First-principles data

Q: What does r2SCAN+rVV10 give for the band of the symmetric C-H stretch of CH3 bonded to N (6 modes per cell) at the reacting site after the step B-O-H* + Hf(NMe2)4 → B-O-Hf(NMe2)3* + HNMe2 (earlier: BCl3 binds at O-H and loses Cl as HCl, then H2O replaces the grafted group's Cl with OH, releasing HCl (twice)) on Q³ α-cristobalite SiO$_2$(101) surface (4.9 SiOH nm⁻²) (A$_{cell}$ = 1.6 nm²) (remark: such values missed their lab check in r2SCAN+rVV10; the product may have lower forms)?
A: The lowest harmonic frequency in the band is 2925 cm-1 and the harmonic vibrational frequency of the band's highest mode is 2947 cm-1.

Task: estimate the r2SCAN+rVV10 result for the band of the symmetric C-H stretch of CH3 bonded to Si (the higher in wavenumber of 2 such; 2 modes per cell) at the reacting site after the step SiMe3Cl → SiMe3* + Cl* on bare monoclinic HfO2(-111) (1.3 nm² cell) (remark: such values missed their lab check in r2SCAN+rVV10; the product may have lower forms).
Answer: lowest harmonic frequency in the band 2999 cm-1 and harmonic vibrational frequency of the band's highest mode 3013 cm-1